Simulation summary

HSEsol+SOC run on CoPtPd2Si5 (P3m1) finished: calculated band gap = 0.00 eV
N12 run on AgBaGaMg (R3m), [0001] axis strained by +3.6%, remaining dimensions unchanged finished: calculated band gap = 0.00 eV
BLYP run on A15 AuV₃, under uniaxial strain of -1% in the [110] direction finished: calculated band gap = 0.00 eV; vs lab value: unstrained AuV3 (A15, Pm-3n): band gap 0 eV (a metal, no gap)
r2SCAN meta-GGA run on Cs2RbAgF6 (Fm-3m), on the lattice of Cs2RbCuF6 (remark: doubtful: a missing or small moment may come from starting with too little spin, or none) finished: calculated band gap = 0.00 eV
HSE06 hybrid DFT run on AlO₄W (C2/m), (100) biaxial strain, ε = +3% finished: calculated band gap = 2.21 eV
M06-HF run on perovskite BiO₃Sr, (010) biaxial strain, ε = -1.5% finished: calculated band gap = 6.47 eV
DFT-LDA run on InKS₂ (Pccn), at the lattice parameters of AgInS₂ (remark: doubtful: a control may not isolate what it is meant to, or may not be quite as described) finished: calculated band gap = 1.36 eV
r2SCAN meta-GGA run on MoS₃ (P4̄2₁m) finished: calculated band gap = 0.00 eV
r2SCAN meta-GGA run on CaO₄Ti₂ (Cmcm), +1% biaxial (001) strain at constant perpendicular cell length finished: calculated band gap = 0.00 eV
DFT (PBEsol) run on Co₈Ta₃W (R3m), ferromagnetic order finished: calculated band gap = 0.00 eV
DFT-LDA run on ZrSn5Ga2O2 (Amm2) finished: calculated band gap = 0.00 eV
HSE06 hybrid DFT run on PbZrO3 (P21/m), +2.4% uniaxial strain along [010], other dimensions held finished: calculated band gap = 3.90 eV
HSE06 hybrid DFT run on AlIn₂Sb₃ (I4/mmm), under uniaxial strain of -1.5% in the [110] direction finished: calculated band gap = 0.00 eV
DFT (PBEsol) run on CsYbSe2 (P63/mmc) (remark: doubtful: two programs disagree under PBEsol; 4f levels left out) finished: calculated band gap = 1.71 eV
evGW0@PBEsol run on HSeY (P6̄m2) finished: calculated band gap = 2.62 eV
MS-B86bl run on Ag₂Au₅Mg (I4/mmm), (100) biaxial strain, ε = +0.75% finished: calculated band gap = 0.00 eV